Computed values

r2SCAN gives In5Pb3 [C222, #21] a density of 8.727 g cm⁻³, a mean nearest-neighbor separation of 3.233 Å, a cell parameter a of 3.331 Å, a unit-cell parameter b of 6.125 Å, a lattice constant c of 22.30 Å and a mean first-shell distance at the In site of 3.183 Å.
PBEsol gives LiPF4 [P-43m] a density of 2.339 g cm⁻³, a mean nearest-neighbor separation of 1.849 Å, a cell parameter a of 4.324 Å and an average P-site bond length (4 nearest neighbors) of 1.837 Å.
PBE predicts that LiCuSi [P-62m] has a density of 3.880 g cm⁻³, a mean nearest-neighbor separation of 2.471 Å, a cell parameter a of 6.082 Å, a lattice constant c of 3.950 Å and an average Li-site bond length (15 nearest neighbors) of 2.900 Å.
PBE predicts that CuNi [P-6m2, #187] has a density of 8.973 g cm⁻³, a mean nearest-neighbor separation of 2.505 Å, a cell parameter a of 2.505 Å, a lattice constant c of 4.163 Å and an average Ni-site bond length (12 nearest neighbors) of 2.520 Å.